NpNi2Ge2 (P4/mmm, no. 123) (uniaxially strained by +1% along [001]) was studied in LDA, where its density of states within about 0.4 eV of the Fermi level equals 1.892 states/eV per atom and its largest spin moment on one atom equals 3.394 μB.